DFT results

GeMg4N8Si3 (P1) / PBE / calculated energy gap: 3.6 eV
Cu5NiO8 (R-3m) / SevenNet-0 (machine-learned potential) / bulk modulus B0: 143 GPa
NaO2Sc (I41/amd), Lu_Sc, 1 in every 8 substituted / r²SCAN / lattice parameter a: 4.415 angstrom / cell parameter along the c axis: 9.434 angstrom / avg. dopant–NN distance (6 neighbors): 2.243 angstrom / lattice volume change on a per-atom basis: 1.667 %
β-WB (Cmcm), (001) surface, 9.3 Å film / PBE / electron work function: 4.5 eV